Ba3Bi2RuO9 in No. 165 by r2SCAN → density 7.58 g/cm³, energy above competing phases 20 meV/atom, cohesive energy 4.84 eV/atom, states at Fermi level 0.13 per eV per atom
Sc5Pb3 in No. 193 by r2SCAN → density 7.24 g/cm³, energy above competing phases -71 meV/atom, cohesive energy 4.17 eV/atom, states at Fermi level 0.57 per eV per atom
antifluorite dirubidium selenide by r2SCAN+rVV10 → density 3.27 g/cm³, cohesive energy 2.72 eV/atom [measured: density = 3.22 g/cm³ (cubic, 298 K), cohesive energy = 2.78 eV per atom (heats of formation)]
C2H6P2S6 in No. 14 by r2SCAN+rVV10 → density 1.88 g/cm³, energy above competing phases 13 meV/atom, cohesive energy 3.64 eV/atom
ZrCuGe in Pnma by PBEsol → density 7.99 g/cm³, energy above competing phases -40 meV/atom, states at Fermi level 0.43 per eV per atom
BaPdO3 in No. 221 by r2SCAN → density 7.25 g/cm³, energy above competing phases 181 meV/atom, cohesive energy 4.41 eV/atom, states at Fermi level 0.89 per eV per atom
BaY2F8 in C2/m by r2SCAN → density 5.04 g/cm³, energy above competing phases -6 meV/atom, cohesive energy 6.01 eV/atom [measured: density = 4.97 g/cm³ (monoclinic, single crystal)]
La2CdBi4 in No. 115 by r2SCAN+rVV10 → density 9.07 g/cm³, energy above competing phases 17 meV/atom, cohesive energy 3.62 eV/atom, states at Fermi level 0.38 per eV per atom
Sr5Ge2Bi in No. 140 by r2SCAN+rVV10 → density 4.87 g/cm³, energy above competing phases -13 meV/atom, cohesive energy 3.40 eV/atom, states at Fermi level 0.04 per eV per atom
RuB2 in Pmmn by r2SCAN → density 7.57 g/cm³, energy above competing phases -14 meV/atom, cohesive energy 6.52 eV/atom, states at Fermi level 0.18 per eV per atom [measured: density = 7.567 g/cm³ (X-ray)]
NaCuO in No. 139 by r2SCAN → density 3.82 g/cm³, energy above competing phases -50 meV/atom, cohesive energy 3.71 eV/atom
ZrBi2 in Pnnm by r2SCAN → density 10.33 g/cm³, energy above competing phases -29 meV/atom, cohesive energy 3.77 eV/atom, states at Fermi level 0.20 per eV per atom
Hf24PbSi15 in No. 44 by r2SCAN → density 11.17 g/cm³, energy above competing phases 34 meV/atom, cohesive energy 6.41 eV/atom, states at Fermi level 0.61 per eV per atom
Ba24CrSi7O40 in I-4m2 by r2SCAN0 → density 5.83 g/cm³, energy above competing phases 1 meV/atom
scheelite-type calcium molybdenum oxide by r2SCAN+rVV10 → density 4.34 g/cm³, energy above competing phases -207 meV/atom, cohesive energy 6.06 eV/atom [measured: density = 4.246 g/cm³ (powellite, single crystal)]
Y8MnSc7O24 in No. 2 by r2SCAN0 → density 5.07 g/cm³, energy above competing phases 23 meV/atom
1T-palladium disulfide by r2SCAN → density 4.77 g/cm³, energy above competing phases 109 meV/atom, cohesive energy 3.57 eV/atom [measured: PdS2 (orthorhombic, Pbca): density = 4.71 g/cm³]
CuHg2BSe4 in No. 82 by r2SCAN+rVV10 → density 7.43 g/cm³, energy above competing phases 38 meV/atom, cohesive energy 3.02 eV/atom, states at Fermi level 0.00 per eV per atom
Y4GeSe3 in I4/mmm by r2SCAN → density 5.66 g/cm³, energy above competing phases -3 meV/atom, cohesive energy 5.37 eV/atom, states at Fermi level 0.33 per eV per atom
Zn2AlO2N in No. 29 by r2SCAN → density 5.00 g/cm³, energy above competing phases 39 meV/atom, cohesive energy 4.49 eV/atom
Sc2AuZn in No. 123 by r2SCAN → density 7.74 g/cm³, energy above competing phases -8 meV/atom, states at Fermi level 0.40 per eV per atom
CdGaSbTe in No. 160 by r2SCAN+rVV10 → density 5.71 g/cm³, energy above competing phases 42 meV/atom, cohesive energy 2.72 eV/atom
ZrVO4 in No. 13 by r2SCAN+U → density 5.48 g/cm³, energy above competing phases 5 meV/atom
SrSiO3 in P-1 by r2SCAN → density 3.84 g/cm³, energy above competing phases 16 meV/atom, cohesive energy 6.23 eV/atom [measured: SrSiO3 (hexagonal SrSiO3): density = 3.65 g/cm³ (single crystal)]